compound	space group	system	expt.	method	remark	result
SrCuTeF	P4/nmm, #129	-	-	DFT-r2SCAN	-	calculated lowest direct band-gap energy E_dir 1.846 eV
WNiB	Cmcm, #63	-	-	DFT-HSE06	-	calculated energy gap 0.0 eV
SrAg2GaAl	Imm2, #44	-	-	DFT (LDA)	-	electronic density of states near the Fermi level (within about 0.2 eV) 0.526 states/eV per atom
Hf2Nb5VS12	P1, #1	-	-	r2SCAN-L	doubtful: it includes the strain energy of another functional's geometry	ΔH_mix relative to HfNb3S6 (R-3) and HfV3S6 (R-3) 3.792 meV/atom
Y2In2GaN5	R-3m, #166	-	-	DFT-HSE06	-	calculated lowest direct band-gap energy E_dir 2.451 eV
orthorhombic platinum silicide	Pnma, #62	-	band gap 0 eV (B31, a metal, no gap)	mBEEF	-	calculated energy gap 0.0 eV
Sr2CaO3	P-3m1, #164	-	-	SOGGA	-	Debye temperature from elastic constants 489.0 K
LaH2I	R-3m, #166	-	-	rVV10	-	wavenumber of the lowest-lying optical phonon at the Brillouin zone centre (negative if imaginary) 36.60 cm-1
La2CoRhSi6	Amm2	-	-	DFT-PBEsol	-	volume per atom 17 A^3/atom
Ga2Al2P3Sb	Cm, #8	-	-	DFT-HSE06	-	formation energy -0.5 eV per atom
CaY2InN	P4/mmm	-	-	SevenNet-0 (machine-learned potential)	-	volume per atom 23 A^3/atom
Li2InGaS4	I-4, #82	-	-	DFT-PBEsol	-	volume per atom 21 A^3/atom
Ga2Al2As3Sb	C2	-	-	DFT-r2SCAN	without LO-TO splitting	highest-frequency Γ mode without LO–TO splitting 354 cm-1
Mo3WN2	Pmm2, #25	-	-	r2SCAN+SOC	-	electronic density of states near the Fermi level (within about 0.2 eV) 0.357 states/eV per atom
MgZnO2	P3m1	+4.5% uniaxial strain along [0001]	-	vdW-DF-cx	-	volume per atom 12 A^3/atom
CsZnAs	C2/m, #12	at p = 2 GPa	-	DFT-PBEsol	doubtful	low-frequency dielectric constant 11